First-principles data

compound; system; functional; remark; result
polar o-phase of Hf0.5Zr0.5O2 (Pca2₁); film orientation (111), biaxial strain -2%, one Hf16Zr16O64 SQS, switching path: uniform, polar ↔ spacer layer swap; r²SCAN; not checked against measurements; "activation barrier for ferroelectric switching 45.3 meV per formula unit; Ps along c (ΔP/2) 55.8 μC/cm²"
PtSi(011) (Si termination, axes b < a < c) with an OH adlayer; slab area 1.58 × 10⁻¹⁴ cm² per cell; optB88-vdW//rev-vdW-DF2; "not checked against measurements; the surface itself rearranges; at best metastable in rev-vdW-DF2; may be far too high, as forms that rebuild the surface were set aside"; adsorbate formation energy averaged over the layer, 12.7 nm⁻², with chemical potentials set by H2O(g) and H2(g) -0.93 eV
ferroelectric orthorhombic hafnium oxide; hydrogen at an interstitial site (H_i), spin-polarized, total moment 0 μB at charge state +1 and 1 μB at charge state 0; r²SCAN; "one charge is never the lowest (negative U); such energies were too low in their lab check"; "E_abs for electron photoemission to the conduction band from q = 0 (vertical) 1.94 eV; photon energy of vertical emission on hole capture at charge 0, if radiative 3.00 eV"
the reaction CH2NCH* → CH2NC* + H* on Ni/Si-terminated NiSi(010) (axes b < a < c); -; r2SCAN+rVV10//rev-vdW-DF2; not checked against measurements; surface reaction energy ΔE, each adsorbate in its own cell 0.31 eV
amorphous InGaZnO4 with a low mass density of 5.53 g cm⁻³; "O atom (bonded to 1 Ga and 2 Zn; 2.37 Å from the defect) at interstitial H (charge +1; as a hydroxyl; nearest metals In at 2.6 Å, In at 2.7 Å, Zn at 2.8 Å, Zn at 3.0 Å and In at 3.1 Å)"; r²SCAN; "not checked against measurements; a learned potential made the glass; without the cell's charged background, about 0.2 eV higher per unit of positive charge; with the core hole its sign may differ"; "O 1s XPS binding energy shift (initial-state approximation) referenced to the mean of all O sites in the defect-free film -0.30 eV; defect-induced initial-state shift in the O 1s binding energy of the same atom 0.06 eV"
the gas-phase dissociative ionization e⁻ + TaCl2Br2 → TaCl2Br + Br⁺ + 2 e⁻; -; r2SCAN-D4//ωB97X-D3(BJ); "not checked against measurements; a ground state's spin is unsure"; thermodynamic threshold energy at 0 K 15.72 eV
the reaction CCCCC* → CCC* + C2* on Al-terminated γ-TiAl(110); -; harmonic transition-state theory on RPBE//rev-vdW-DF2; "the saddle has no imaginary mode on a rigid slab; the barrier may be too low, as DFT didn't follow the whole path"; "log10 of the rate constant of the forward reaction in s⁻¹ at 200 °C -0.4; log10 of the rate constant of the forward reaction in s⁻¹ at 300 °C 2.1; log10 of the rate constant of the forward reaction in s⁻¹ at 400 °C 3.8; common logarithm of the rate constant of the back reaction in s⁻¹ per site, at 300 °C and unit coverages 3.5"
first transition state in the aqueous cleavage of the Si-Ge bond of Si(GeH3)(OH)2-GeH3 (a cluster model of SiGe) by water (helped by ethylenediamine); "3 further explicit waters, etchant at 1 mol/L, associative path; at this point: Si-O forms and H transfer"; ωB97M-V/SMD//B3LYP-D4; -; "Si-Ge Wiberg bond order (bond to the leaving group) 0.86; IAO-derived charge of the silicon center 1.26 e; charge of the departing Ge atom in the intrinsic atomic orbital basis 0.10 e; Wiberg bond order (WBO) of the forming silicon–oxygen bond 0.41"
gas-phase dissociation ZnMe(Me-amd) → Zn(Me-amd) + CH3; Me-amd: N,N'-dimethylacetamidinato; PBE0-D3(BJ)//ωB97X-D3(BJ); not checked against measurements; BDE at 0 K 3.05 eV
SiO2 on the Si3N4 substrate; "N atom (bonded to 3 Si at 1.70 to 1.71 Å; 2.3 Å into the amorphous Si3N4 from the interface) in a stack"; HSE06; one small model of the interface; IAO partial charge on N in the ground state -1.14 e
SiH3Br adsorbed on Si-terminated TiSi(210) (axes b < c < a); -; RPBE//rev-vdW-DF2; the same calculation in rev-vdW-DF2 missed its lab check on binding energies; "ΔG of adsorption at 200 °C and a pressure of 10 Pa, harmonic adsorbate model 0.62 eV; ΔG of adsorption at 300 °C and a pressure of 10 Pa, harmonic adsorbate model 0.88 eV; ΔG of adsorption at 400 °C and a pressure of 10 Pa, harmonic adsorbate model 1.13 eV"
lone Al adatom at an A-type step edge on the Al(111) surface; -; r2SCAN+rVV10; this method missed its lab check on barriers; "upper-terrace surface diffusion activation energy, hop mechanism 0.022 eV; ledge diffusion barrier, hopping at the foot of the step 0.413 eV; descent saddle-point energy for the hop mechanism, relative to the upper-edge adsorption site 0.434 eV; Ehrlich–Schwoebel barrier for hopping (step-descent saddle energy minus terrace saddle energy) 0.368 eV; exchange barrier for interlayer transport down the step, measured from the upper-edge site 0.031 eV; excess energy of the exchange-descent transition state over the terrace-diffusion transition state -0.035 eV"